| Crystal | Symmetry | Functional | Compression modulus [GPa] |
|---|---|---|---|
| hexagonal GaKSi | P6₃/mmc | PET-MAD-S 1.6 (machine-learned potential) | 36 |
| orthorhombic CuCa₂O₃ | Immm | PET-OMAD-S (machine-learned potential) | 119 |
| tetragonal AlGa₂Mg₄Ba | P4/mmm | PET-OMAD-S (machine-learned potential) | 37 |
| KGeAs | R3m | PET-OMat-S (machine-learned potential) | 29 |
| triclinic Cr₃Rb₃Se₂S₄ | P1 | MACE-MPA-0 (machine-learned potential) | 51 |
| K2Au2SeS3 | Amm2 | PBEsol | 26 |
| monoclinic AlGaB₂AsP₃ | Pm | PBEsol | 105 |
| orthorhombic ordered Ba₀.₅Sr₀.₅PdGe₃ | Amm2 | PBEsol | 81 |
| orthorhombic Lu₄S₃O₄ | Amm2 | PBEsol | 108 |
| tetragonal InTi₂NbB | P4/mmm | HSE06 | 154 |
| orthorhombic ordered Ga₀.₆In₀.₄As₀.₈Sb₀.₂ | Imm2 | PET-OMat-S (machine-learned potential) | 50 |
| CuHg2GaTe2S2 | P1 | PET-OMat-S (machine-learned potential) | 47 |